{"compound": "yttrium borate", "space_group": "Cmcm", "method": "Boltzmann equation in the hybrid HSE06", "relative coherence contribution to the lattice thermal conductivity at room temperature (BTE, HSE06) [%]": 5.80, "κph anisotropy ratio (max/min, 300 K, HSE06-BTE)": 1.56, "min. principal κL (300 K, BTE, HSE06) [W/m·K]": 5.91, "mean fractional phonon linewidth ⟨Γ/ω⟩ at room temperature from HSE06 [%]": 1.7, "average κL at room temperature (HSE06, BTE) [W/m·K]": 7.25}
{"compound": "post-titanite CaGe2O5", "method": "Boltzmann equation in the hybrid HSE06", "relative coherence contribution to the lattice thermal conductivity at room temperature (BTE, HSE06) [%]": 6.26, "κph anisotropy ratio (max/min, 300 K, HSE06-BTE)": 1.52, "min. principal κL (300 K, BTE, HSE06) [W/m·K]": 7.19, "average phonon linewidth-to-frequency ratio at room temperature from the Boltzmann transport equation with HSE06 [%]": 1.33, "Tr(κph)/3 at room temperature at the HSE06 level [W/m·K]": 9.66}